DFT results

| compound | space group | system | method | formation energy [eV per atom] |
|---|---|---|---|---|
| BaPt | P63/mmc | - | r²SCAN | -0.89 |
| Sn7CrO16 | No. 5 | - | r2SCANh | -1.85 |
| CoNiLiS4 | No. 74 | spin polarisation off | r²SCAN | -0.65 |
| LiSc6Ir5 | Immm | - | r²SCAN | -0.99 |